Simulation summary

r²SCAN run on LuAu₃Al₇ in R3̄c, [112̄0] axis strained by +1%, remaining dimensions unchanged finished: N(E) within ~0.4 eV of EF = 0.180 states/eV per atom, strain energy = 0.975 meV per atom, uniaxial tensile stress (negative in compression) = 1.751 GPa
SCAN run on PdNi₅Al₆ in C2/m, under biaxial strain of +1.5% in the (010) plane, other dimensions fixed finished: N(E) within ~0.4 eV of EF = 0.408 states/eV per atom
r²SCAN run on RuCo3Si8 in R-3m, at 7.5 GPa finished: N(E) within ~0.4 eV of EF = 0.304 states/eV per atom
r²SCAN run on TaMoS₂Se₂ in P3m1, biaxial ε∥ = +3%, (0001) plane (remark: doubtful: the average over energy may be far from the value at the Fermi level itself, and can even change the other way) finished: N(E) within ~0.4 eV of EF = 0.355 states/eV per atom